First-principles data

According to LAK, Ta2Nb4O15 in Cm (remark: doubtful: it includes the strain energy of another functional's geometry) has an energy of mixing from Ta2O5 and Nb2O5 in the Cm structure of -5.903 meV/atom.